DFT-r2SCAN gives the Mg_Hf–Mg_Hf center in ordered Hf₀.₅Zr₀.₅O₂ in No. 7 (an ordered alloy) (remark: Mg_Hf–Mg_Hf(-4) can rearrange into a lower defect; Mg_Hf–Mg_Hf(-4) may not be converged) a metastable transition level above valence band (-3/-4) of 0.98 eV. DFT-r2SCAN predicts that the Si_Hf–Oᵢ center in monoclinic hafnia in No. 14 has a metastable transition level above valence band (0/-1) of 2.03 eV, a metastable transition level above valence band (-1/-2) of 1.16 eV and a metastable transition level above valence band (-2/-3) of 4.65 eV. DFT-HSE06 predicts that Ge on Zr's site next to Mg on Zr's site in monoclinic ZrO2 in P21/c (remark: the host may rearrange around Ge_Zr–Mg_Zr(0)) has a metastable transition level above valence band (0/-1) of 1.88 eV and a metastable transition level below conduction band (0/-1) of 3.32 eV. PBE0 predicts that Ga_Al in corundum (aluminum oxide) (remark: some electrons of Ga_Al(-2) may be the host's own) has a metastable transition level above valence band (-1/-2) of 7.57 eV.